Calculated properties

With DFT (LDA), we obtain for ZrHf2Se5Te in Cm, #8 (remark: doubtful: it includes the strain energy of another functional's geometry) an E_f of -1.29 eV/atom.

Calculations on ZnMgSi2As4 in I-4, #82 with DFT-PBEsol yield an E_f of -0.21 eV/atom.

Calculations on a freestanding sheet of Pd2TeSeS2 with PET-OMAD-S (machine-learned potential) yield an E_f of -0.22 eV/atom.

Calculations on cubic BSb with r2SCAN+D3(BJ) yield an E_f of 0.31 eV/atom.

With DFT-PBEsol, we obtain for Sn2Cu2Ag in C2/m, #12 an E_f of 0.06 eV/atom.

Calculations on ordered Zr0.5Ti0.5O2 in Pmc21, #26 with DFT-PBEsol yield an E_f of -3.18 eV/atom. In experiments on ZrTiO4 (Pbcn), the formation enthalpy is -2024.1 kJ/mol (298 K).

With rev-vdW-DF2, we obtain for Al3BN4 in P-43m, #215 an E_f of -1.34 eV/atom.

Calculations on MnP in Pnma with DFT (LDA) yield an E_f of -0.76 eV/atom. As measured, it has a formation enthalpy of -23 kcal/mol (298 K).

With SevenNet-0 (machine-learned potential), we obtain for NbSrO3 in P4/mbm, #127 an E_f of -2.79 eV/atom.

Calculations on Zn2SrBaO2S2 in Amm2, #38 with MACE-MPA-0 (machine-learned potential) yield an E_f of -1.84 eV/atom.

With PET-OMAD-S (machine-learned potential), we obtain for HfTa2C3 in I4/mmm an E_f of -0.82 eV/atom.

Calculations on ordered Ge1.5Si1.5N4 in R-3m, #166 with PBE+D3 (remark: doubtful: it includes the strain energy of another functional's geometry) yield an E_f of -0.57 eV/atom.

Calculations on Li4Ga2AlInO8 in C2 with DFT-PBE yield an E_f of -2.09 eV/atom.

With DFT-r2SCAN, we obtain for WHfO4 in Pc, #7 an E_f of -2.78 eV/atom.

With optB88-vdW, we obtain for CuPt-ordered GaAs0.5Sb0.5 (remark: doubtful: it includes the strain energy of another functional's geometry) an E_f of -0.23 eV/atom.

With MACE-MPA-0 (machine-learned potential), we obtain for TlMo3Te3 in P63/m, #176 an E_f of -0.31 eV/atom.

With DFT-PBE, we obtain for ordered InP0.8As0.2 in R3m, #160 (remark: doubtful: it includes the strain energy of another functional's geometry) an E_f of -0.20 eV/atom.

Calculations on rh-In2O3 with SCAN (remark: doubtful: it includes the strain energy of another functional's geometry) yield an E_f of -1.85 eV/atom. As measured, it has a formation enthalpy of -925.92 kJ/mol, or -1.9193 eV/atom (α, 298 K).

Calculations on Na2SeO4 in Fddd, #70 with DFT (LDA) yield an E_f of -1.46 eV/atom. Experiment gives it a formation enthalpy of -1069 kJ/mol (298 K).

Calculations on Ga5Sb4As in I-4 with rSCAN (remark: doubtful: it includes the strain energy of another functional's geometry) yield an E_f of -0.28 eV/atom.

Calculations on a freestanding sheet of RhAsI in P3m1, #156 (1-layer) with DFT (LDA) (remark: doubtful: it includes the strain energy of another functional's geometry) yield an E_f of -0.18 eV/atom.

Calculations on SnTaS4 in P2/m, #10 with rev-vdW-DF2 yield an E_f of -0.82 eV/atom.

With PBEsol+D3, we obtain for 4H-SiC in P63mc an E_f of -0.27 eV/atom. In the lab, it shows a formation enthalpy of -66.6 kJ/mol (4H).

With DFT-PBEsol, we obtain for NbTaV2Se8 in P-1 an E_f of -0.64 eV/atom.